| Crystal | Space group | System | Theory | Remark | Workfunction [eV] |
|---|---|---|---|---|---|
| NiCu2Sn4 intermetallic | C2/m | (010) surface, 4.1 Å slab | vdW-DF2 | - | 4.41 |
| scandium platinum telluride (Sc6PtTe2) | P-62m | (10-10) surface, 20.1 Å slab | PBEsol | - | 3.36 |
| Mo2ReS4Se2 | Cm | sheet, 2 layers | rev-vdW-DF2 | - | 4.35 |
| SrPt2Zn4 intermetallic | P4_2/mnm | (001) surface, 10.3 Å slab | HISS | doubtful | 3.77 |
| In4Se3S | - | Cl_{Se} (site 3 of 3) in a sheet, on 1 of 12 sublattice sites | r²SCAN | doubtful | 4.07 |
| ZnPd7Sb2As2(001) surface | I4/mmm | 14.9 Å slab | r²SCAN | - | 4.80 |
| Ta2BSe2 | - | Te substituting for Se in a sheet, 1 in 14 | PBEsol | doubtful | 5.15 |
| MnAu4Ag | P4/mmm | (101) surface, 9.4 Å film | PBEsol | not the ground state | 4.86 |
| Ba2SrZn2Ga2 | R-3m | (11-20) surface, 6.7 Å film | optB88-vdW | doubtful | 2.90 |
| titanium tungsten carbide (Ti2W2C3) | C2/m | (001) surface, 10.3 Å slab | r2SCAN+SOC | - | 4.09 |
| yttrium gallium arsenide (Y6GaAs2) | P-62m | (10-10) surface, 13.6 Å slab | HISS | - | 2.88 |
| PtCuAl intermetallic | F-43m | (110) surface, 6.1 Å slab | vdW-DF3-opt1 | - | 4.77 |
| W3Cr intermetallic | Fm-3m | (110) surface, 4.4 Å slab | SCAN+rVV10 | - | 4.70 |
| V4Pd5 intermetallic | - | (001) film, approx. thickness 7 Å, Pt instead of the outermost Pd | r²SCAN | doubtful: the cell isn't fully relaxed | 4.33 |
| Pd2Au | C2/c | (001) surface, 6.9 Å film | OFR2 | - | 5.37 |
| Ni4Al intermetallic | Imma | (001) surface, 11.9 Å slab | HSE06 | doubtful | 3.97 |
| Ca2Rh intermetallic | Fm-3m | (111) surface, 7.9 Å slab | HSEsol | - | 2.61 |
| MgRuGa intermetallic | - | (100) film, ≈10-Å-thick layer with the outermost Ga substituted by In, indices in the ordered crystal's lattice basis | r²SCAN | - | 4.20 |
| lanthanum rhodium silicide (LaRhSi2) | P2_1/m | (010) surface, 8.2 Å slab | PBEsol | - | 3.75 |
| MgHfNiZn intermetallic | F-43m | (110) surface, 6.7 Å slab | LDA | - | 4.25 |
| magnesium nickel silicide (MgNiSi) | Pnma | (110) surface, 10.1 Å slab | r2SCAN+rVV10 | - | 4.30 |
| La2AuCu intermetallic | - | (110) film, ~8 Å thick, indexed on the ordered crystal's axes | HSE06 | doubtful: this k-mesh is coarse for a metal | 2.97 |
| HfAu5 intermetallic | C2/m | (010) surface, 7.9 Å slab | LDA | - | 4.62 |
| Zr5Ga3 intermetallic | - | (101) film, approx. thickness 7 Å, In instead of the outermost Ga | r²SCAN | - | 3.85 |